First-principles data

When Mg on Si's site in α-quartz SiO2 (P3221) (net spin 1 μB at charge -1 and 0 μB at charge -2) is calculated with DD-r²SCAN, the mass-weighted structural difference ΔQ = (Σ m_i ΔR_i²)^½ between charge states -1 and -2 is 2.43 amu^½ Å and the largest shift in atomic position between the relaxed -1 and -2 charge states is 0.22 Å.
We ran DFT-r2SCAN on an O atom (neighbours Zn at 2.06 Å (which has 4 O), Zn at 2.07 Å (5 O), In at 2.07 Å (5 O), In at 2.19 Å (5 O); 2.52 Å from the defect) at an O vacancy (charge +2; the missing O was bonded to 3 In and 1 Zn; nearest metals Zn at 2.1 Å, In at 2.4 Å, In at 2.6 Å, In at 2.7 Å and Zn at 2.8 Å) in In-Zn-O in the amorphous phase (In:Zn at. ratio 1:1) (remark: not checked against measurements; a learned potential made the glass; without the cell's charged background, about 0.2 eV higher per unit of positive charge; with the core hole its sign may differ) and found that its initial-state O 1s binding energy relative to the average for oxygen in the defect-free film is 0.28 eV and its O 1s BE shift (initial state only, same atom, defective minus pristine) is 0.50 eV.
We ran PBEsol at r²SCAN's lattice on the (Zn(Ga) + C(O)) complex in β-gallium(III) oxide (charge +3, at a 4-fold site of Ga and a 3-fold site of O, C1 symmetry, local vibrational mode: the 3rd highest of 3, mostly of atoms other than the defect's C) (remark: its lab check passed, but had no case like this) and found that its harmonic frequency ω is 1048 cm-1.
When W(CO)6 adsorbed on TiN(111) terminated by a NH monolayer that continues the N sublattice (coverage 1.08 per nm², intact) is calculated with r²SCAN+rVV10 (remark: an idealized termination), the distortion energy of the surface on adsorption is 0.01 eV, the adsorbate strain energy (distortion/interaction analysis) is 0.02 eV, the interaction term of the adsorption energy, with adsorbate and surface in their deformed geometries is -0.49 eV and the nonlocal dispersion contribution to the adsorption energy is -0.37 eV.
When Cd2Hg (I4/mmm) (r2SCAN structure) is calculated with PBEsol + Boltzmann transport with a constant relaxation time (remark: the same calculation in r2SCAN missed its lab check on Hall coefficients for a constant mean free path; the mean Hall coefficient's sign depends on the scattering that is assumed), the ordinary Hall effect (OHE) coefficient in a weak a-axis magnetic field at 295 K (negative for electrons) is -0.295 ×10⁻¹⁰ m³/C, the ordinary weak-field Hall coefficient at 295 K with the field along the c axis (negative for electron-like carriers) is -0.702 ×10⁻¹⁰ m³/C and the orientationally averaged weak-field ordinary Hall coefficient at 295 K is -0.431 ×10⁻¹⁰ m³/C.
When the gas-phase reaction MoO2I2 + H2 → MoO2HI + HI is calculated with ωB97M-V, the imaginary frequency of the transition state (absolute value) is 334 cm-1, the H···H separation in the TS geometry for the bond undergoing cleavage is 1.232 Å, the d_TS(Mo-I), breaking bond is 3.161 Å, the r‡(I···H), forming is 1.732 Å and the r‡(Mo···H), forming is 1.759 Å.
We ran DFT-r2SCAN on substitutional Ir on the Zr site in amorphous ZrB2 (mean over sites) (remark: not checked against measurements; a learned potential made the glass; some hops don't start from their lowest state; some hops differ from the host atom's; sites were chosen for an easy hop of the host's atom) and found that its impurity–vacancy binding energy with a neighboring V_Zr (positive values mean attraction) is 0.19 eV and its Q − Q_self for the vacancy hop, with Zr as the self-diffusing atom (barrier difference less binding) is -0.15 eV.
When a free-standing (100) film of 6 cation layers cut from antipolar orthorhombic (Pbca) HfO2 (indexed on a 10.0 × 5.2 × 5.0 Å cell, with 1 HCl taken up on each face per 26 Å² cell) is calculated with one-shot HSE06 on r²SCAN+rVV10 orbitals and geometries (remark: not checked against measurements; sensitive to the arrangement of H; the k-mesh can miss a band edge), the average bulk-based EA of the two surfaces is 3.23 eV.
We ran PBE0-D3(BJ) on gaseous MnF and found that its Mn-L bond length (L bound through F) is 1.830 Å, its q(Mn) of the central atom, IAO is 0.81 e and its q(Mn) of the central atom from Bader analysis is 0.78 e.
When an F atom (bonded to Si of the surface; one of 3 alike) of reacted ClF3 (split into Cl (on Si) and 3 × F (on Si)) on Si(100)-(2×1), with one OH and one H on each dimer, and every OH on the same side of the row (coverage 0.85 per nm²) is calculated with r²SCAN ΔSCF on r²SCAN+rVV10 geometries (remark: other products may be lower), the F 1s XPS binding energy referred to the vacuum level of the surface before adsorption and calibrated to a single measured peak is 689.65 eV.
We ran r²SCAN ΔSCF on a Mo atom (bonded to 14 Mo at 2.68 to 3.24 Å; 4.4 Å into the electrode from the electrode's outer plane) in a stack of Mo(110)–amorphous Al2O3–Mo(110) junction with O added at an areal density of 6.2 nm⁻² (remark: atoms' shifts narrowly missed their lab check; one small model of the interface; the stack has a lower, rebuilt form) and found that its Mo 3d5/2 core-level binding energy referenced to E_F and calibrated against one experimental peak is 228.07 eV and its shift in Mo 3d binding energy from its average over the electrode's interior molybdenum atoms is 0.00 eV.
When gaseous GaCl(NMe2) (name: chloro(dimethylamido)gallium) is calculated with ωB97M-V without VV10//ωB97X-D3(BJ), the μ_tot is 2.60 D.
We ran DFT-HSE06 on Ge on N's site in wurtzite AlN (P63mc) (charge +2, spin 3/2, about C3v symmetry, nucleus: Ge with 4 Al at 2.40 to 2.44 Å, part of the defect and with the most spin) (remark: the isotropic part lacks core polarization) and found that its isotropic ⁷³Ge hyperfine constant is 5.13 MHz and its b(⁷³Ge) (hyperfine tensor with A∥ = a + 2b) is 0.32 MHz.
We ran r²SCAN+rVV10 on one Pt atom on a free-standing octahedral (1T) HfSe2 monolayer missing one Se atom from the upper face and a nearest Se atom from the lower face (at the transition state for passing through) and found that its normal distance to the central plane of the 2D layer is 0.19 Å, its Bader partial charge of platinum is -1.12 e, its shortest Pt–Hf interatomic distance is 2.52 Å and its energy cost of deforming the sheet is 0.48 eV.
We ran TASK on r²SCAN geometries on heavily silicon-doped GaN (P63mc, 6.25% of the gallium replaced, 2.7×10²¹ dopant atoms/cm³) (periodic array of neutral dopants, at the undoped r2SCAN lattice, no spin-orbit coupling) (remark: the same calculation in HSE06 missed its lab check; the Fermi level is uncertain) and found that its E_F − E_V is 4.706 eV and its absorption-edge blueshift is 2.049 eV.
When the interface between NaCl-type ZrN(001) and fcc Ir(111) (listed from the bottom up, matched at 3:5 surface cells, strained by up to 1.3%, each crystal's close-packed rows turned from the last one's by 14°) is calculated with DFT-r2SCAN (remark: an idealized interface), the interlayer spacing (between the lower ZrN and the upper Ir) is 2.70 Å, the minimum interatomic distance d_min(N–Ir) from the lower ZrN slab to the upper Ir slab is 3.20 Å and the minimum interatomic distance d_min(Zr–Ir) from the lower ZrN slab to the upper Ir slab is 2.70 Å.
We ran rev-vdW-DF2 on an anti-aligned HfSe2 bilayer with a lateral offset midway between those of AbC AcB and AbC BaC stacking (under a vertical pressure of 4 GPa, sites lettered from the bottom, anions in capitals) (remark: not checked against measurements; sensitive to the choice of valence shells) and found that its energy (enthalpy) measured from the AbC AcB registry is 37.09 meV per unit cell and its d_int (distance between the layers' facing atomic planes) is 2.824 Å.
When the gas-phase dissociative electron attachment e⁻ + TaCl3(OtBu) → TaCl2(OtBu)⁻ + Cl is calculated with B2GP-PLYP-D3(BJ)//ωB97X-D3(BJ) (remark: not checked against measurements), the E_th (thermochemical, 0 K) is 3.59 eV.
We ran optB88-vdW//rev-vdW-DF2 on Cu* + Al(CH3)2Cl2* → Cu(CH3)* + Al(CH3)Cl2* on Al-terminated θ-CuAl2(001) (remark: this method puts whole depositions too far uphill; the surface itself rearranges) and found that its reaction energy for separately adsorbed reactants and products is 0.01 eV.
We ran r²SCAN with half a core hole on an O atom (neighbours Ga at 1.82 Å (which has 4 O), In at 2.09 Å (5 O), In at 2.13 Å (5 O); 2.74 Å from the defect) at an O vacancy (charge +2; the missing O was bonded to 1 In and 2 Ga; nearest metals In at 2.2 Å, Ga at 3.0 Å, Ga at 3.0 Å, Zn at 3.1 Å and Ga at 3.4 Å) in a-In–Ga–Zn–O with cation ratio In:Ga:Zn = 1:1:2 (remark: such values missed their lab check; a learned potential made the glass) and found that its chemical shift of the O K absorption edge onset vs. the same atom with the defect absent is -0.71 eV and its shift of the intensity-weighted mean energy of the O K-edge absorption vs. the same atom with the defect absent is -0.19 eV.
We ran r²SCAN+rVV10//rev-vdW-DF2 on adsorbed HCOO on Mo(321) (remark: the same calculation in rev-vdW-DF2 missed its lab check) and found that its E_f [H2O(g)/CH4(g)/H2(g) reference] is -0.39 eV.
When gaseous SnClI3 (name: chlorotriiodotin) is calculated with binary-encounter-Bethe (BEB) theory on Hartree-Fock orbitals with an ωB97M-V threshold (remark: not checked against measurements), the electron-impact ionization rate constant (Maxwellian EEDF, T_e = 2 eV) is 7.7e-16 m³/s, the electron-impact ionization rate constant (Maxwellian EEDF, T_e = 3 eV) is 6.3e-15 m³/s, the electron-impact ionization rate constant (Maxwellian EEDF, T_e = 5 eV) is 3.8e-14 m³/s and the electron-impact ionization rate constant (Maxwellian EEDF, T_e = 10 eV) is 1.8e-13 m³/s.
When a short-circuited RuAl/BaTiO3/RuAl (001) heterostructure with Ru-terminated RuAl and with BaTiO3 in the tetragonal P4mm phase (16 cation planes thick, ending in TiO2 below and BaO above, CsCl-type RuAl strained to fit the film, abrupt single-domain model, at the bottom electrode) is calculated with RPBE on r²SCAN+rVV10 geometries (remark: the same calculation in r2SCAN+rVV10 missed its lab check; the electrode is strained by up to 5.9%; carriers spilled into the film in r2SCAN+rVV10, so barriers and fields reflect a pinned band edge, not the interface; includes any change in the interface's bonding), the change in electron barrier height on polarisation reversal (pointing away from the electrode minus towards it) is 0.56 eV.
We ran optB88-vdW//rev-vdW-DF2 on the reaction Rh(acac)(CO)2* → Rh(CO)2* + acac* on Rh(111) precovered with 23.5 B per nm² (1.57 nm² cell, acac: acetylacetonate) (remark: the same calculation in rev-vdW-DF2 missed its lab check on clean surfaces' barriers; the surface itself rearranges; the layer has a lower arrangement that the search missed; the saddle has no imaginary mode on a rigid slab; the search may have missed a lower arrangement of the layer) and found that its energy barrier for the surface reaction from the adsorbed initial state is 1.93 eV.
When the reaction Ir(SiH3)(CO)2(g) + e⁻ → Ir(CO)2⁺(g) + SiH3(g) + 2e⁻ is calculated with PBE0-D3(BJ)//ωB97X-D3(BJ) (remark: not checked against measurements; a ground state's spin is unsure), the E_th (thermochemical, 0 K) is 11.26 eV.
We ran rev-vdW-DF2 on adsorbed NBN on Ir(111) and found that its shortest N-Ir distance (adsorbate N, surface Ir) is 2.03 Å, its shortest B-Ir distance (adsorbate B, surface Ir) is 2.19 Å and its r_max(N–B), adsorbate-internal bonds is 1.41 Å.
We ran DFT-r2SCAN on an O atom (bonded to 2 Ga and 1 Zn; to 3 Ga and 1 Zn without the defect; 1.68 Å from the defect) at an O vacancy holding two H (charge +2; as one H on metal and a hydroxyl; the missing O was bonded to 2 In, 1 Ga and 1 Zn; nearest metals Zn at 2.0 Å, Ga at 2.1 Å, In at 2.5 Å, In at 2.9 Å and Ga at 3.2 Å) in a-In–Ga–Zn–O with cation ratio In:Ga:Zn = 1:2:1 (remark: such values missed their lab check; a learned potential made the glass) and found that its ¹⁷O QCC (C_Q) is 5.86 MHz and its asymmetry parameter of the nuclear quadrupole interaction is 0.65.
We ran r²SCAN-D4/SMD//B3LYP-D4 on the aqueous cleavage of the Si-N bond of Si(NH2)2(OH)-NH2 (a cluster model of silicon nitride) by water (3 further explicit waters, in pure water, associative path) (remark: this method missed its lab check) and found that its G(reactant complex) − G(separated reactants) at 25 °C is 3.1 kJ mol⁻¹, its first transition-state Gibbs energy referenced to infinitely separated reactants (silicon–oxygen bond formation and 2 hydrogen transfers, 25 °C) is 39.0 kJ mol⁻¹, its free energy of the adduct intermediate relative to the isolated reactants at 25 °C is -15.9 kJ mol⁻¹, its G_rel(TS2) at 25 °C (Si–N bond rupture, isolated reactants = 0) is -8.4 kJ mol⁻¹ and its ΔG of the product complex vs. separated reactants (25 °C) is -78.1 kJ mol⁻¹.
When the point defect Sn(Al) in zinc-blende aluminium phosphide (F-43m) (charge +1) is calculated with DFT-r2SCAN, the d(Sn–P) for the 4 closest P atoms is 2.50 Å and the stretching force constant between tin and each of its 4 nearest phosphorus atoms is 7.3 eV/Å².
We ran r²SCAN+rVV10 on rescaled r²SCAN geometries on He migration by the interstitial mechanism in TaN (P-6m2) (remark: not checked against measurements) and found that its diffusion barrier along [001] without ZPE correction is 1.08 eV and its activation energy for migration parallel to [001] including r2SCAN zero-point energy is 1.01 eV.
We ran ωB97M-V/C-PCM//B3LYP-D4 with no outer waters on the aqueous equilibrium [NbO(OH)4(H2O)]⁻ + H4SiO4 ⇌ [NbO(H3SiO4)(OH)3(H2O)]⁻ + H2O (ligand, in any protonation state: silicate) (remark: not checked against measurements, and ωB97M-V/SMD's mean absolute error on binding constants is 8.1 log units) and found that its log_10 K (25 °C) is 5.3.
We ran DFT-r2SCAN on an O atom (bonded to 1 Ga and 3 Zn; 3.99 Å from the defect) at an O vacancy holding two H (charge 0; as two H on metals; the missing O was bonded to 3 In and 1 Zn; nearest metals In at 1.8 Å, Zn at 2.0 Å, In at 2.2 Å, In at 2.6 Å and Ga at 3.5 Å) in amorphous-phase InGaZnO4 (remark: such values missed their lab check; a learned potential made the glass; includes a lasting rearrangement of the glass) and found that its ¹⁷O QCC (C_Q) is -3.50 MHz and its asymmetry parameter of the nuclear quadrupole interaction is 0.50.